When HgPb3Te4 (Pm-3m) is calculated with DFT (LDA) (remark: doubtful: the cell and its end members may not have kept one structure), the alloy formation enthalpy from the Fm$\bar{3}$m parent compounds PbTe and HgTe is 50.23 meV atom⁻¹.